crystal  case  theory  remark  q_Bader(Tl) [e]  total spin moment M_tot [μ_B]
Tl_i in amorphous Al₂O₃  q = +1, average of the lowest-energy sites of the cells  r²SCAN  a learned potential made the glass  0.72  0.0